Computed values

Compound & Case & Method & Remark & Result \\
\hline
stack of MoS2, WS2 and WS2 (bottom to top) in AbA BcB CaC stacking & atomic planes listed from the bottom, A/B/C for anions, layers strained to share one in-plane unit cell & optB86b-vdW & not checked against measurements & valence band edge E$_v$ relative to the vacuum above the top surface -5.467 eV; E$_{CBM}$ w.r.t. the vacuum above the top surface -4.457 eV \\
vdW heterobilayer with WSe$_2$ as the bottom layer and H-MoSTe as the top layer (S-Mo-Te, S at the interface) in AbA CbC registry & atomic planes listed from the bottom, A/B/C for anions, layers strained to share one in-plane unit cell & r²SCAN+rVV10 & not checked against measurements & E$_{VBM}$(Γ) − E$_{vac}$ (top side) -3.821 eV; wavefunction weight on layer 1 from the bottom at the valence band edge E$_v$ 64 %; wavefunction weight on layer 2 from the bottom at the valence band edge E$_v$ 36 %; conduction band edge E$_c$ at 0.56 of the Γ–K distance from the zone center, relative to the vacuum level on the upper side -3.333 eV; fraction of the CBM state localized on layer 1 from the bottom 2 %; fraction of the CBM state localized on layer 2 from the bottom 98 % \\
PtS$_2$ monolayer on a polar CuInP$_2$S$_6$ monolayer & √3×√3 supercell stacked on 1×1 with a 30° rotation, lattice mismatch taken up by the polar layer, whose dipole points towards the PtS$_2$ on its side with Cu & HSE06 on r²SCAN+rVV10 geometries & not checked against measurements & valence band maximum relative to the vacuum above (at K in the supercell's folded zone) -6.600 eV; wavefunction weight on layer 1 from the bottom at the valence band edge E$_v$ 99 %; wavefunction weight on layer 2 from the bottom at the valence band edge E$_v$ 1 %; conduction band minimum relative to the vacuum above (at 0.67 of the way from Γ to K in the supercell's folded zone) -4.353 eV; fraction of the CBM state localized on layer 1 from the bottom 3 %; fraction of the CBM state localized on layer 2 from the bottom 97 % \\
AbA/BcB/CaC/AbA/BcB/CaC/AbA-stacked 7-layer WSe$_2$ & stacking sequence read from the bottom up, capital letters denote anions & rev-vdW-DF2 & not checked against measurements & valence band edge E$_v$ relative to the vacuum above the top surface -5.166 eV; E$_{CBM}$ w.r.t. the vacuum above the top surface -4.259 eV \\
5-layer stack of H-MoTe2 in AbA CaC AbA CaC AbA stacking & stacking sequence read from the bottom up, capital letters denote anions & rev-vdW-DF2 & not checked against measurements & valence band edge E$_v$ relative to the vacuum above the top surface -5.022 eV; E$_{CBM}$ w.r.t. the vacuum above the top surface -4.197 eV \\
stack of α-In2Se3 (fourfold side down), α-In2Se3 (fourfold side down) and α-In2Se3 (fourfold side up) (bottom to top) in AbBcA CbBaC AcBbA stacking & stacking sequence read from the bottom up, capital letters denote anions & LDA & not checked against measurements; rough, as the gap is nearly or fully closed & valence band edge E$_v$ relative to the vacuum above the top surface -5.110 eV; E$_{CBM}$ w.r.t. the vacuum above the top surface -5.194 eV \\
3-layer stack of BN in Ab Ba Ab stacking & stacking sequence read from the bottom up, capital letters denote anions & rev-vdW-DF2 & not checked against measurements & valence band edge E$_v$ relative to the vacuum above the top surface -6.025 eV; E$_{CBM}$ w.r.t. the vacuum above the top surface -1.718 eV \\
single layer of SnS-type GeS & under +2% uniaxial strain along the zigzag direction, armchair lattice constant fixed, relaxed from a polar initial structure & GGA-PBEsol & not checked against measurements & valence band edge E$_v$ relative to the vacuum above the top surface -4.785 eV; E$_{CBM}$ w.r.t. the vacuum above the top surface -3.336 eV \\